Computed values

| Crystal | Space group | Theory | Result |
|---|---|---|---|
| RbNa2NiO2 | No. 139 | r2SCAN | hole effective mass in the ab plane 12 m_e; mh* along c 6.5 m_e |
| RbPbAs | No. 186 | r2SCAN+rVV10 | hole effective mass in the ab plane 0.61 m_e; mh* along c 0.29 m_e |
| Tl2SnF6 | No. 164 | r2SCAN | hole effective mass in the ab plane 2.2 m_e; mh* along c 18 m_e |
| C12H12Br4O2 | C2/c | r2SCAN+rVV10 | mh* along c 3.1 m_e |
| 12R-PbI2 | - | r2SCAN+rVV10 | hole effective mass in the ab plane 1.3 m_e; mh* along c 0.81 m_e |
| KV(HPO3)2 | Cmc21 | r2SCAN+U | hole mass along the b-axis 2.1 m_e; hole mass along the a-axis 2.6 m_e |
| Na2FeO4 | No. 63 | r2SCAN+U | hole mass along the a-axis 2.8 m_e; hole mass along the b-axis 5.5 m_e; mh* along c 14 m_e |
| Ag2PtF8 | No. 12 | r2SCAN | mh* along c 3.1 m_e; hole mass along the b-axis 6.5 m_e; effective hole mass mh along the reciprocal axis a* 31 m_e |
| CsKPbO3 | No. 63 | r2SCAN | mh* along c 0.90 m_e; hole mass along the a-axis 30 m_e |
| LiMnScF6 | No. 163 | r2SCAN+U | hole effective mass in the ab plane 45 m_e |
| C10H14Cl2F5N3Ti | No. 15 | r2SCAN+rVV10 | mh* along c 1.3 m_e |
| SbOSe | C2 | r2SCAN+rVV10 | hole mass 16° off the c-axis 0.43 m_e; hole mass along the b-axis 0.82 m_e; valence-band hole effective mass at an angle of 16° to the reciprocal axis a* 1.4 m_e |
| Ba2ZrH8 | No. 62 | r2SCAN | hole mass along the b-axis 1.3 m_e; hole mass along the a-axis 2.2 m_e |
| KEr2Cu3Se5 | No. 63 | r2SCAN | hole mass along the a-axis 0.29 m_e; mh* along c 1.0 m_e; hole mass along the b-axis 3.3 m_e |
| C6H5ClN6 | Pc | r2SCAN+rVV10 | hole mass along the b-axis 1.2 m_e; hole mass along the a-axis 1.4 m_e |
| BaPm2F8 | No. 12 | r2SCAN | valence-band hole effective mass at an angle of 19° to a 6.3 m_e; hole mass along the b-axis 15 m_e; effective mass of holes at 19° to the ab-plane normal 27 m_e |
| AgGaSnSe4 | No. 82 | r2SCAN+rVV10 | hole effective mass in the ab plane 1.1 m_e; mh* along c 0.93 m_e |
| CdBeSe2 | No. 8 | r2SCAN | hole mass along the b-axis 0.21 m_e; effective mass of holes at 23° to the ab-plane normal 0.95 m_e; hole effective mass along a direction 4° from [10−1] 7.2 m_e |
| double perovskite Sr2MnMoO6 | No. 14 | r2SCAN+U | hole mass 7° off the c-axis 2.0 m_e; hole mass along the b-axis 3.6 m_e; valence-band hole effective mass at an angle of 7° to the reciprocal axis a* 28 m_e |
| Ag2PdAuCl6 | No. 1 | r2SCAN+rVV10 | hole effective mass along a direction 2° from [01−1] 3.2 m_e; valence-band hole effective mass at an angle of 18° to the reciprocal axis a* 13 m_e; hole effective mass along a direction 4° from [111] 38 m_e |
| Ba3Co2RuO9 | No. 8 | r2SCAN+U | hole mass 2° off the c-axis 20 m_e; hole mass along the b-axis 37 m_e; valence-band hole effective mass at an angle of 2° to the reciprocal axis a* 42 m_e |
| TcP3 | Pnma | r2SCAN | hole mass along the a-axis 0.81 m_e; mh* along c 1.0 m_e; hole mass along the b-axis 1.4 m_e |
| Pa(SO4)2Cl | P-3m1 | r2SCAN | hole effective mass in the ab plane 3.2 m_e; mh* along c 5.1 m_e |
| Cu2HgO | No. 141 | r2SCAN | hole effective mass in the ab plane 1.2 m_e; mh* along c 3.3 m_e |